Computed values

With PBEsol, we obtain for PdNi2 [C2/c, no. 15] a volume per atom of 11.9 A^3/atom.
Calculations on HfTi5N6 [P2/m, no. 10] (-2.4% biaxial strain parallel to (001)) with PET-OMat-S (machine-learned potential) yield a strain energy of 17.48 meV per atom and an average in-plane stress (σ_xx + σ_yy)/2 (tensile > 0) of -12.06 GPa.
Calculations on Mg2SeSO2 [R3m, no. 160] with SevenNet-l3i5 (machine-learned potential) yield a volume per atom of 15.6 A^3/atom.
With TPSS, we obtain for WSb2 [Pnnm, no. 58] a density of states within about 0.2 eV of the Fermi energy of 0.770 states/eV per atom.
With revPBE, we obtain for TiNbC2 [P4/mmm] an elastic Debye temperature θ_D of 846.5 K.
Calculations on W2SnReS8 [P3m1] with rev-vdW-DF2 (remark: doubtful: it includes the strain energy of another functional's geometry) yield a ΔE_f of -0.56 eV per atom.
Calculations on Y2Se3 [Pnma] (+2% biaxial strain in the (001) plane) with LDA yield a calculated lowest direct band-gap energy E_dir of 0.304 eV.
Calculations on HfMo2TiO8 [P2/m] (+1.5% uniaxial strain along [001], other dimensions held) with r²SCAN yield a net spin moment of 0.33 μ_B/atom.
With r2SCAN+D3(BJ), we obtain for AuSbS2 [P4mm, no. 99] (uniaxially strained by -1.2% along [110]) a density of states within about 0.2 eV of the Fermi energy of 0.221 states/eV per atom and an average Fermi velocity of 10.82 10⁵ m/s.
Calculations on a two-dimensional crystal of CdInAlS4 with PBE+D3(BJ) yield an electron band mass of 0.22 m0.
Calculations on SbAlAs2 [P3m1, no. 156] with PBE (remark: doubtful) yield a density of states within about 0.2 eV of the Fermi energy of 0.141 states/eV per atom.
Calculations on TiNiCu [I4mm, no. 107] (uniaxially strained by -1% along [110]) with PET-OMat-S (machine-learned potential) yield a strain energy of 1.071 meV per atom and a σ_uniaxial (tensile > 0) of -2.607 GPa.